Simulation summary

* Li2ZnGeTe4 (space group I-42m): PET-MAD-S 1.6 (machine-learned potential) heat of formation -0.6 eV/atom
* VFeCoGe (space group F-43m): SevenNet-l3i5 (machine-learned potential) volume 12 Å^3/atom
* La2Pb2SO3Cl2 (space group Pm): HSE06 hybrid DFT (remark: doubtful: the cell and its end members may not have kept one structure) E_mix (ref. LaPbO2Cl and LaPbS2Cl, both P21/m) 95.72 meV atom⁻¹
* Sr2ZnO2Br2 (space group C2/m): r2SCAN meta-GGA average nearest-neighbor distance at the 2-coordinate Zn site 1.791 Å
* LaPt2Al (space group R-3m): r2SCAN meta-GGA heat of formation -1.2 eV/atom
* Li2GeF6 (space group P-31m), on the lattice of Li2PbF6: RS-DDH calculated energy gap 11.4 eV
* Ca3BeN2O (space group P4/mmm): DFT (PBEsol) θD from the mean sound velocity 567.7 K
* cobalt diboride (space group P63/mmc): DFT (PBEsol) volume 8 Å^3/atom
* AgAl4 (space group I4/mmm), on the lattice of CuAl4: DFT (PBEsol) calculated energy gap 0.0 eV
* Li3Y2ScS3Te3 (space group P31m): DD-r2SCANH calculated energy gap 2.7 eV
* dehydroxylated pyrophyllite (Al2Si4O11) (space group P-1): r2SCAN+D3(BJ) (remark: without LO-TO splitting) ω_max(Γ) 1141 cm-1
* BClBrI (space group P21/m), pressure: 3 GPa: HSE06+D3 (remark: without LO-TO splitting) ω_max(Γ) 913 cm-1
* BaCaZnSb2 (space group Cmc21): r2SCAN meta-GGA heat of formation -1.0 eV/atom
* Ca2La2O2S3 (space group C2/m): MACE-MPA-0 (machine-learned potential) heat of formation -2.6 eV/atom
* MgSc2Rh (space group P4mm), pressure: 6 GPa: r2SCAN meta-GGA (remark: doubtful: the average over energy may be far from the value at the Fermi level itself, and can even change the other way) DOS near EF (about ±0.2 eV) 0.468 states/eV per atom
* ordered In0.25Ga0.5Al0.25Sb (space group I-4): PET-OMat-S (machine-learned potential) heat of formation -0.1 eV/atom
* CsRb2MnO4 (space group I-4), in the CsRb2ReO4 lattice: DFT (PBEsol) (remark: without LO-TO splitting) ω_max(Γ) 790 cm-1
* AlRh6Si4 (space group P-6m2): PET-MAD-S 1.6 (machine-learned potential) heat of formation -0.8 eV/atom
* SrRu2Ge2 (space group I4/mmm): DFT (PBEsol) volume 19 Å^3/atom
* ordered Cd0.2Zn0.8S0.8Te0.2 (space group R3m): MACE-MPA-0 (machine-learned potential) elastic stiffness c44 18.02 GPa, Voigt-Reuss-Hill Poisson ratio ν_VRH 0.322, polycrystalline longitudinal elastic wave velocity vl 4.287 km s⁻¹, polycrystalline shear wave velocity 2.196 km s⁻¹, θD from the mean sound velocity 257.0 K
* Mo2Ru (space group Cmme): DFT (PBEsol) volume 15 Å^3/atom
* ordered Cs0.5Rb0.5TlHgS2 (space group P2), +1% biaxial strain in (001), no Poisson relaxation: PET-OMat-S (machine-learned potential) strain energy Es 0.345 meV atom⁻¹, average in-plane normal stress (+ tensile, − compressive) 0.137 GPa
* MgGeP2O8 (space group C2/m): DFT (PBEsol) electron effective mass 0.57 m_e
* ordered MoSb0.5P0.5 (space group Pmn21): DFT (PBEsol) θD from the mean sound velocity 386.2 K